Simulation summary

Zr₄TaIn₃ (I4/mmm, no. 139) was studied in r2SCAN, where its shear elastic modulus equals 37.5 GPa, its modulus of elasticity equals 101 GPa, its Poisson ratio equals 0.35, its crystallographic density Dx equals 8.58 g/cm3, its bulk modulus (K) equals 112 GPa and its universal anisotropy index (5G_V/GR + KV/KR − 6) equals 7.5.
Within r2SCAN, Ba₃AgIn₂ (Cmmm, no. 65) is found to have an optical dielectric constant (real part, 633 nm) of -4.2 and a dielectric loss factor ε″ at 633 nm wavelength of 14.
Within r2SCAN shifted to the HSE06 gap, CaTa2O6 (C2/m) is found to have an optical absorption edge at 1 μm⁻¹ (direct transitions only) of 6.24 eV, a calculated optical absorption onset relative to Eg of 0.37 eV, an optical absorption edge at 10 μm⁻¹ (direct transitions only) of 6.59 eV, an α_dir(589 nm) of 0.00 per μm and an ideal PCE at 0.5 μm absorber thickness (direct transitions only) of 0.0 %.
Co₂Se₃ (R3̄c, no. 167) was studied in r2SCAN, where its mean Co Bader volume equals 10.4 Å^3 and its mean Se Bader volume equals 20.6 Å^3.
Mg₃Cu₈Ag (P3m1, no. 156) was studied in r2SCAN, where its electronic DOS at the Fermi energy equals 0.33 per eV per atom.
Within r2SCAN+rVV10, Ca₃TeSe₂ (Immm, no. 71) is found to have a single-crystal elastic constant C11 of 92.2 GPa, a single-crystal elastic constant C12 of 17.4 GPa, a single-crystal elastic constant C13 of 38.0 GPa, a single-crystal elastic constant C22 of 110 GPa, a single-crystal elastic constant C23 of 17.2 GPa and a single-crystal elastic constant C33 of 91.8 GPa.
Within r2SCAN+rVV10, CuAuTe₂ (I4̄2d, no. 122) is found to have an optical dielectric constant (real part, 633 nm) of -6.3 and a dielectric loss factor ε″ at 633 nm wavelength of 2.0.
ZnGa₂Se₂S₂ (P1, no. 1) was studied in r2SCAN, where its average Zn Bader charge equals 0.89 e, its average Ga Bader charge equals 1.20 e, its average Se Bader charge equals -0.74 e and its average S Bader charge equals -0.91 e.
KSrCuBr₅ (C2/c, no. 15) was studied in r2SCAN+U+rVV10, where its average volume per atom equals 34.8 Å³/atom.
CaCrRuP₂ (I4̄m2, no. 119) was studied in r2SCAN, where its optical dielectric constant (real part, 633 nm) equals 4.3 and its dielectric loss factor ε″ at 633 nm wavelength equals 17.
Y₂ZnSi₃ (Imm2, no. 44) was studied in r2SCAN, where its ωp equals 2.78 eV, its vF,rms equals 5.66 ×10⁵ m/s, its figure of merit ρ0λ equals 38.7 ×10⁻¹⁶ Ω m², its lowest Drude plasma frequency equals 2.48 eV, its largest principal plasma frequency equals 3.14 eV and its ρ0λ along the best axis equals 33.8 ×10⁻¹⁶ Ω m².
Sn(SO₃)₂ (P2₁/c, no. 14) was studied in r2SCAN, where its Sn 5s electron count per atom (filled states) equals 0.7, its band center ε_5s − E_VBM of occupied Sn states equals -8.77 eV, its Sn 5p electron count per atom (filled states) equals 1.0, its band center ε_5p − E_VBM of occupied Sn states equals -6.43 eV, its S 3p electron count per atom (filled states) equals 2.1 and its band center ε_3p − E_VBM of occupied S states equals -5.29 eV.
Within r2SCAN, YTa₂B₆ (P6/mmm, no. 191) is found to have a C_abs/V of a small sphere in water (400–700 nm) of 17 μm²/μm³ and a C_abs/V of a small sphere in water (700–1350 nm) of 6.4 μm²/μm³.
Within r2SCAN, Li₄Sm₃YSe₈ (R3̄m, no. 166) is found to have an average volume per atom of 24.0 Å³/atom.
Within r2SCAN, Y₂Ni₃ (Fdd2, no. 43) is found to have an average Y Bader charge of 1.50 e and an average Ni Bader charge of -1.00 e.
Within r2SCAN, Ba₈SrMg₂ (C2/m, no. 12) is found to have a site-projected magnetic moment of Sr of -0.06 μB and a site-projected magnetic moment of Mg of -0.04 μB.